Simulation summary

Hf$_{2}$CuN (Cmcm, No. 63) by DFT-r2SCAN -> bulk modulus 180 GPa